DFT results

crystal	symmetry	functional	average volume per atom [Å^3/atom]
Sr₂ZnSb₂	Ibam	HSE06 hybrid DFT	32.1
V3CrSe8	R-3m	r2SCAN+rVV10	21.1
Y₂AlCo₃	R3̄m	r2SCAN meta-GGA	15.7
wurtz-stannite Ag₂CdGeS₄	-	r2SCAN meta-GGA	23.0
Y₃BiTe₂	C2/m	HISS	29.7
Ta₂NbVO₁₀	P4̄m2	TM	13.7
Mn₂AlGa₅	C222	SevenNet-0 (machine-learned potential)	15.0
Hf₈Co₄Cu₃Rh	I4/mmm	PET-OMat-S (machine-learned potential)	16.4
Zr₃Nb₂N₅	C2/m	r2SCAN meta-GGA	11.6
W₂ZrMoS₈	Pmm2	rev-vdW-DF2	18.9
Al₃GaPAs₂Sb	P1	r2SCAN meta-GGA	23.7
HgAlGa₃Sb₄Te	Pm	HSE06 hybrid DFT	30.1